First-principles data

formula & symmetry & case & functional & remark & result \\
\hline
monoclinic HfO2 & P21/c & Ba on Hf's site next to interstitial Cu, in its lowest form at each charge & HSE06 & not checked against measurements & thermodynamic transition level ε(-1/-3) relative to the valence band maximum at a hydrostatic volumetric strain of -1.5% 5.244 eV; thermodynamic transition level ε(-1/-3) relative to the valence band maximum at a hydrostatic volumetric strain of +1.5% 5.098 eV; defect level E(-1/-3) − E_v, (001) biaxial strain of +2% 5.017 eV; (-1/-3) charge transition level above the VBM at -1% strain under uniaxial stress along [100] 5.249 eV; (-1/-3) charge transition level above the VBM at +1% strain under uniaxial stress along [100] 5.075 eV \\
cubic carbon & Fd-3m, No. 227 & Mg(C)-Al(C) associate, charge -1, atom: Mg with 9 C at 1.82 to 2.10 Å and 1 Al at 2.19 Å, part of the defect & HSE06 ΔSCF on r²SCAN geometries & such values missed their lab check, which had only other elements; one k-point can split like atoms by about 0.3 eV; the frozen core may make Mg's shifts 10 to 20% too large & Mg 2p BE shift referenced to the magnesium-on-carbon defect with charge -2 3.83 eV \\
the gas-phase ligand exchange SnCl4 + SiF4 → SnCl3F + SiClF3 & - & - & transition-state theory with Eckart tunneling on PBE0-D3(BJ)//ωB97X-D3(BJ) & not checked against measurements & log10 k_HPL at 100 °C (k in cm³/molecule/s) -31.7; log10 k_HPL at 200 °C (k in cm³/molecule/s) -28.0; log10 k_HPL at 300 °C (k in cm³/molecule/s) -25.5; log10 k_HPL at 400 °C (k in cm³/molecule/s) -23.7 \\
α-cristobalite SiO2(101) with a single-silanol surface concentration of 4.9 × 10¹⁴ cm⁻² & - & reaction O-AlMe(OiPr)* + NH2 → O-AlMe(OCMe2)* + NH3 (hydrogen abstraction by a radical; following O-H* + AlMe2(OiPr) → O-AlMe(OiPr)* + CH4; the grafted Al is bonded to one O and one OH of the surface), 1.63 nm² cell & rev-vdW-DF2//r²SCAN+rVV10 & not checked against measurements; depends by tenths of an eV on whether the radical is hydrogen-bonded; depends on whether the radical takes a hydrogen bond; other bonds change too; the saddle may be that of another motion & reverse barrier from the adsorbed products 1.11 eV; overall barrier for reaction and desorption, taken as the largest uphill energy difference from any earlier to any later state 1.12 eV \\
hafnium zirconate & Pc, No. 7 & v(O)-Sc(Hf) associate, on the O site with 2 Hf + 1 Zr neighbours at a mean 2.11 Å, net spin 1 μB at charge 0 and 0 μB at charge -1, in a metastable form at charge -1 & HSE06 & the host also self-traps holes; such energies were too low in their lab check & vertical emission energy for radiative hole capture at charge state -1 3.55 eV; vertical photoionization energy for hole emission from charge state 0 5.31 eV \\
the gas-phase abstraction Ti(CH3)Cl3 + H → Ti(CH2)Cl3 + H2 & - & - & ωB97M-V//ωB97X-D3(BJ) & this method missed its lab check on transition metals' reaction enthalpies & enthalpy change from reactants to products at 298 K -15.7 kJ/mol; ΔG_rxn (100 °C, 1 bar) -31.4 kJ/mol; ΔG_rxn (200 °C, 1 bar) -35.3 kJ/mol; ΔG_rxn (300 °C, 1 bar) -39.3 kJ/mol; ΔG_rxn (400 °C, 1 bar) -43.2 kJ/mol \\
Zn_3 on single-layer WS2 & - & lowest form found, unreacted with the surface & r²SCAN+rVV10 & this method missed its lab check & energy per atom to break the cluster up completely into isolated adatoms on the surface 0.26 eV; dissociation energy for loss of one atom as an isolated adatom 0.57 eV; E_f/atom, referenced to the bulk metal 1.26 eV; E_b/n relative to isolated gas-phase atoms (positive = bound) 0.43 eV \\
surface CoH(PF3)4 splitting into CoH(PF3)3 and PF3, all adsorbed, on Co/Si-terminated CoSi(100) precovered with 2.6 N(CH3)2 per nm² & - & 1.56 nm² cell & RPBE//rev-vdW-DF2 & it may split as it lands; only an estimate, as no saddle converged; the reactant is unbound in this method, so this means little & E_a from the adsorbed reactant 2.72 eV \\
polar Pca2₁ phase of HfO2 with 3.12 cat.% Sr and compensating vacancies on 1.56% of O sites & - & (001) film at +2% biaxial strain, one quasi-random Hf31SrO63 cell, uniform polarization reversal with the polar and spacer layers swapping roles & r²SCAN+rVV10 & - & cell volume per cation at the saddle point 34.53 Å3; theoretical VBM–CBM gap (at the transition state) 4.22 eV \\
Hf & P63/mmc & dissolved Sb & r2SCAN & this method missed its lab check on differences between solutes & equilibrium activation energy for diffusion by the vacancy mechanism, relative to its most stable site 3.24 eV \\
Si(100)-(2×1) with two F atoms per dimer, one at each end & - & Sn atom (in C6H18N3Sn; bonded to 3 N, and to F of the surface) of reacted Sn(NMe2)4 (split into C6H18FN3Sn (with F from the slab, with no bond to the surface) and C2H6N (on Si)), coverage 0.85 per nm² & r²SCAN+rVV10 & other products may be lower & min. Sn-N bond distance 2.00 Å; Sn-N bond length (max) 2.02 Å; bond length between adsorbate Sn and surface F 2.00 Å; height relative to the topmost heavy atom of the surface before adsorption 2.2 Å \\
amorphous In-Zn oxide (In:Zn = 5:1) & - & O atom (neighbours In at 2.07 Å (which has 5 O), In at 2.08 Å (5 O), In at 2.08 Å (6 O)), defect-free, quenched sample 6 & HSE06 ΔSCF on r²SCAN geometries & not checked against measurements; a learned potential made the glass & ΔE_B(O 1s) with respect to the pristine-film O average -0.15 eV \\
amorphous multicomponent oxide with In, Ga and Zn cations in a mole ratio of 1:4:1 & - & In atom (bonded to 5 O; 2.42 Å from the defect) at interstitial H (charge -1; as a hydroxyl; nearest metals In at 2.4 Å, Ga at 2.5 Å, Ga at 2.7 Å, In at 2.8 Å and In at 2.8 Å) & r2SCAN & not checked against measurements; a learned potential made the glass; metals trap two of the electrons, and in HSE06 such forms are almost never as stable as charge +1; includes a lasting rearrangement of the glass; without the cell's charged background, about 0.2 eV higher per unit of positive charge; with the core hole its sign may differ & ΔE_B(In 1s, initial state) with respect to the pristine-film In average 0.01 eV; In 1s BE shift (initial state only, same atom, defective minus pristine) -0.51 eV \\
m-zirconium(IV) oxide & - & Ge(Zr)-Ge(Zr) associate, charge -1, spin 1/2, about C1 symmetry, nucleus: Ge with 5 O at 1.85 to 1.97 Å, part of the defect, 4.15 Å from the atom with the most spin & HSE06 & this charge is never the stable one; the isotropic part lacks core polarization & smallest-magnitude principal value of the ⁷³Ge hyperfine tensor -2.57 MHz; ⁷³Ge principal hyperfine coupling constant of intermediate magnitude -2.62 MHz; largest-magnitude principal value of the ⁷³Ge hyperfine tensor -2.79 MHz \\
cubic magnesium monoxide & Fm-3m, No. 225 & Cu(Mg) defect, charge 0, spin 1/2, about D4h symmetry, nucleus: Mg with 6 O at 2.09 to 2.17 Å, 4.2 Å from the atom with the most spin, mean of 2 alike & HSE06 & the isotropic part lacks core polarization & ²⁵Mg isotropic hyperfine coupling constant -1.37 MHz; anisotropic ²⁵Mg hyperfine coupling constant b (A∥ = a + 2b) -0.25 MHz \\
Pca2_1 Hf0.5Zr0.5O2(111) ferroelectric capacitor with Pt(111) electrodes under short-circuit boundary conditions & - & 6 cation planes thick, ordered alloy, fcc Pt strained to fit the film, abrupt single-domain model, polarization counted from cubic fluorite, with La in place of all the outermost cations and 1/2 O removed for each outermost cation at its top interface, polarized toward the top interface & HSE06 band edges on the r²SCAN+rVV10 line-up & this method missed its lab check; an electrode reconstructed & electron SBH at the interface on the tail side of the polarization vector 2.85 eV; E_C − E_F at the interface that the polarisation points towards 3.39 eV; hole barrier height for polarization directed away from the interface 2.85 eV; p-type Schottky barrier with polarisation pointing towards the interface 2.32 eV \\
Na_Mo substitutional defect in amorphous Mo2C & - & mean over sites & r2SCAN & a learned potential made the glass & Bader partial charge of sodium 0.74 e; atoms-in-molecules (AIM) volume of Na 6.5 Å3; Na magmom 0 μB; shortest Na–X distance (X = any atom) 2.34 Å \\
ZB indium monophosphide & - & P(In)-Be(In) associate, charge +1, Cs symmetry, local vibrational mode: the highest of 14 found about its light atoms & PBEsol at r²SCAN's lattice & further local modes may be missing; the cell may be too small & harmonic vibrational frequency (64-site supercell, single k-point) 500 cm^-1 \\
Mo3Al & Pm-3n & Ge on Al's site & PBEsol on r²SCAN geometries & not checked against measurements & Ge impurity formation energy, referenced to bulk Ge and bulk Al 0.08 eV \\
layered hexagonal (held flat) AlN with Li on 8.33% of the cation sites and Hf on 16.7% of the cation sites & - & stress-free, one quasi-random Al36Hf8Li4N48 cell & r2SCAN & the same calculation in HSE06 missed its lab check & theoretical VBM–CBM gap (counting any defect levels) 1.93 eV \\
Hf on Al's site near the interface of amorphous HfO2 on amorphous Al2O3 & - & 1.1 Å into the amorphous Al2O3 from interface 1, at a site bonded to 5 O & HISS & one site in one model; the glass itself may hold the carrier; not converged with the cell's size; the same calculation in HSE06 missed its lab check & trap energy E_T − E_V for the +1/-1 transition, with respect to the a-HfO2 valence band 5.52 eV \\
orthorhombic molybdenum mononitride & Pnma, No. 62 & B(i) defect, another low site, B next to 3 N, 1.65 Å from the nearest ideal N site & RPBE on rescaled r²SCAN geometries & not checked against measurements & relative energy above the r2SCAN lowest-energy site, where B has 1 N nearest neighbors and host N atoms are relaxed off their lattice sites, no ZPE 0.20 eV \\
polar Pca2₁ phase of ZrO2 with 6.25 cat.% Ga and compensating vacancies on 1.56% of O sites & - & (001) film at 0% biaxial strain, one quasi-random Zr30Ga2O63 cell, uniform polarization reversal with oxygen crossing the cation planes, through Pbcm & PBEsol & not checked against measurements & barrier height for polarization switching 130.3 meV per formula unit; reaction energy of polarization switching, E_final − E_initial, without dopant rearrangement 8.6 meV per formula unit; P_s along c (ΔP/2) 70.7 μC cm⁻² \\
aqueous conversion of [Zn(C7H4O3)(H2O)4] (octahedral, singlet, ligand bound by 1 carboxyl O and 1 phenolic O) to [Zn(C7H5O3)(OH)(H2O)3] (trigonal bipyramidal, singlet, ligand bound by 1 carboxyl O, protonated at phenolic O) & - & balanced by liquid water; ligand, in any protonation state: salicylate & PBE0-D3(BJ)/SMD//B3LYP-D4 with no outer waters & not checked against measurements & standard Gibbs free energy change at 25 °C 3.4 kJ/mol \\